Simulation summary

Formula & Case & Method & Remark & Result \\
\hline
La atom dissolved interstitially in amorphous Y2Si2O7 & charge +2, Fermi level at mid-gap, mean over cells' lowest sites & r²SCAN+rVV10 on r²SCAN geometries & not checked against measurements; a learned potential made the glass; charge or spin leaves the guest in some cells & E_sol (ref. bulk La) -3.05 eV; solution energy relative to a free La atom -7.27 eV \\
single Y atom inserted into the a-Si:H network at 10 at.% H & charge +2, Fermi level at mid-gap, mean over cells' lowest sites & r²SCAN+rVV10 on r²SCAN geometries & not checked against measurements; a learned potential made the glass; charge or spin leaves the guest in some cells; the glass settled further in some cells & E_sol (ref. bulk Y) -1.15 eV; solution energy relative to a free Y atom -5.48 eV \\